[r2SCAN] Ag3AuS2 [R32], (10-11) facet, top layer Ag, then S: tensile surface stress averaged over directions = 0.2 N/m
[r2SCAN] Cu2MoO4 [Fddd], (001) surface, ending in Cu over 2 O: tensile surface stress averaged over directions = 0.2 N/m
[r2SCAN] BaIrP [P213], (110) facet, top layer Ba, then BaIrP: tensile surface stress averaged over directions = 0.5 N/m
[r2SCAN] Ni4GeSi3 [P21/m], (012) surface, ending in GeSi3 over 4 Ni: tensile surface stress averaged over directions = -0.1 N/m